{"compound": "Cd3HgZn2Te6", "space_group": "No. 156", "method": "HSE06 hybrid DFT", "remark": "without LO-TO splitting", "maximum zone-center phonon frequency (no LO-TO splitting) [1/cm]": 188}
{"compound": "K6B2AsP3", "space_group": "No. 1", "method": "DFT (PBEsol)", "electron effective mass m* [m_0]": 0.67}
{"compound": "TaW7", "space_group": "No. 123", "method": "GFN1-xTB (tight binding)", "remark": "without LO-TO splitting", "maximum zone-center phonon frequency (no LO-TO splitting) [1/cm]": 251}
{"compound": "VFe3Se4", "space_group": "No. 215", "method": "mBEEF", "remark": "doubtful", "calculated E_gap [eV]": 0.00}